Simulation summary

SiH₄ adsorbed on Br-precovered (6.5 nm⁻²) Si-terminated NbSi₂(10-12), 1.53 nm² surface supercell by rev-vdW-DF2 (remark: the surface itself rearranges) => Si-H bond length within the adsorbate 1.49 Å